Simulation summary

[r²SCAN] KBa4Nb3S12 (space group P1): ρ = 3.27 g/cm^3, ΔE vs. competing phases = 14 meV atom⁻¹, E_coh = 4.92 eV/atom
[r²SCAN+rVV10] BKNa₂P₂ (space group C2/m, #12): Brillouin figure (n⁷p²/ρv)_max = 2304 10⁻⁹ m² s/kg, orientation-averaged dn/dp = 26.64 10⁻³ per GPa, stress-optical constant C_max = 164.39 per TPa, maximum acousto-optic figure of merit M2 for longitudinal waves = 120.94 10⁻¹⁵ s³/kg
[r²SCAN] In₂NiPtSn₂ (space group P-4m2, #115): spectrally averaged (700–1350 nm) volume-normalised absorption of a small nanosphere in water = 7.2 μm² per μm³, spectrally averaged (400–700 nm) volume-normalised absorption of a small nanosphere in water = 12.4 μm² per μm³
[r²SCAN+rVV10] CsI₃Si (space group Pm-3m, #221): magnetic moment per atom = 0.0 μB/atom
[r²SCAN] Ag₃RbTe₂ (space group C2/m, #12): high-frequency dielectric constant ε∞ (r2SCAN) = 7.95
[r²SCAN+rVV10] inverse spinel magnesium thioindate (space group Imma, #74): calculated minimum vertical gap between the valence and conduction bands = 1.56 eV
[r²SCAN, from the optical spectrum] BiK (space group Pmma, #51), wavelength: 1550, thickness: 10: Drude plasma frequency = 2.90 eV
[r²SCAN+rVV10, averaged at 300 K] MnGeTe2 (space group Pm): direction-averaged hole mass = 0.12 mₑ
[HSE] Ba₂HNbO₆Sr (space group P2₁, #4): calculated E_gap = 5.0 eV
[r²SCAN] Cd₂GaMg₆ (space group P-62m, #189): average volume per atom = 21 Å³/atom
[r²SCAN+rVV10] Se₄SnSr₃ (space group R3m, #160): ρ = 4.81 g/cm^3, ΔE vs. competing phases = 4 meV atom⁻¹, E_coh = 4.42 eV/atom
[r²SCAN] NNbS (space group Pmmn, #59): ρ = 4.28 g/cm^3, E_coh = 5.76 eV/atom